DFT results

| Crystal | Space group | Method | Average volume per atom [A^3/atom] |
|---|---|---|---|
| Ta₆Mn₄CoPd | I4/mmm | DFT-r2SCAN | 14.6 |